Calculated properties

According to r²SCAN+SOC, the (100) facet of LaRuSn3 (space group I4mm) (film thickness 4.7 Å) has a surface energy σ of 0.92 J m⁻².

According to r²SCAN+SOC, the (101) facet of Pt2Ag3 (space group I4/mmm) (film thickness 8.3 Å) (remark: doubtful: it includes the strain energy of another functional's geometry) has a surface energy σ of 1.33 J m⁻².